Calculated properties

* cleavage of AlI3* into AlI2* and I* on the (110) face of Al/Ni-terminated NiAl predosed with 3.0 Me-amd per square nanometre, 1.64 nm² cell, Me-amd: N,N'-dimethylacetamidinate: optB88-vdW//rev-vdW-DF2 (remark: the same calculation in rev-vdW-DF2 missed its lab check on clean surfaces' barriers; any barrier to entering the layer is left out; no saddle, as the path falls straight to the products) maximum energy along the proposed reaction path, relative to the gas-phase reactant -0.34 eV
* loss of one H atom from adsorbed SiH2F2 to the Rh(211) surface, leaving SiHF2* and H*: r²SCAN+rVV10//rev-vdW-DF2 (remark: the same calculation in rev-vdW-DF2 missed its lab check; it probably has a faster way to split; no saddle, as the path falls straight to the products; the slab's lower magnetic state isn't used; a reactant or product has no intact minimum; further bonds break past the saddle) maximum energy along the proposed reaction path, relative to the gas-phase reactant -2.30 eV
* (CH3)3CN elimination from Mo((CH3)3CN)2(N(CH3)2)2* to Mo((CH3)3CN)(N(CH3)2)2* + (CH3)3CN* on Mo(321) with a CH3 precoverage of 5.4 per nm², periodic surface cell of 1.67 square nanometres: r²SCAN+rVV10//rev-vdW-DF2 (remark: the same calculation in rev-vdW-DF2 missed its lab check on clean surfaces' barriers; the barrier may be far too high, as the path may not begin at the reactant's lowest pose; the layer rearranges into a higher form than its reference, and a lower one may exist; the search may have missed a lower arrangement of the layer; no saddle was found on the path) maximum energy along the proposed reaction path, relative to the gas-phase reactant -1.71 eV